{"compound": "α-cristobalite SiO2(101) at a single-silanol coverage of 4.9 groups/nm²", "system": "etch step (*O)3Si(CH3) + H2O(g) → (*O)2Si(CH3)(OH) + *OH (H2O breaking the Si-O back bond), in-plane cell area of 1.63 nm²", "method": "rev-vdW-DF2//r²SCAN+rVV10", "remark": "r2SCAN+rVV10 missed its lab check on barriers", "activation energy E_a with respect to the adsorbed reactant state [eV]": 1.89, "ΔE‡ measured from the separated reactants [eV]": 1.33, "reverse activation energy [eV]": 1.38}
{"compound": "Si(100) 2×1 with both atoms of every dimer bearing one F", "system": "etch step F(g) → F (on its neighbour Si), with the surface's Si-Si parted (the first reaction of F• near the Si-Si back bond of (*Si)2(*SiF)SiF), cell area 1.18 nm²", "method": "r²SCAN+rVV10", "remark": "this method missed its lab check on barriers; another bond may react more easily; no saddle was found; semilocal DFT tends to lower or remove radicals' barriers", "forward activation energy, relative to the initial state (IS) [eV]": 0.00}
{"compound": "otherwise H-covered Si(001)-2×1", "system": "reaction SiH2CH3* → SiH* + CH4(g) (elimination from an adsorbed fragment; the group's CH3 leaves with one of its own H atoms) at the two atoms of one dimer (Ge-SiH2CH3 and Ge-H), 2.36 nm² cell", "method": "HSE06-D3(BJ)//r²SCAN+rVV10", "remark": "not checked against measurements", "barrier height [eV]": 2.83, "energy barrier of the reverse surface reaction, from adsorbed products [eV]": 1.25}
{"compound": "Cu(111) (clean surface)", "system": "reaction Mo(MeCp)(CO)2(NO) → Mo(MeCp)(CO)2* + NO* (Mo(MeCp)(CO)2(NO) = dicarbonyl(methylcyclopentadienyl)(nitrosyl)molybdenum), supercell area of 0.88 nm²", "method": "r²SCAN+rVV10", "remark": "this method missed its lab check on barriers; a structure isn't fully relaxed", "reaction barrier from the adsorbed state [eV]": 0.49, "transition-state energy referenced to the reactants at infinite separation [eV]": -0.79}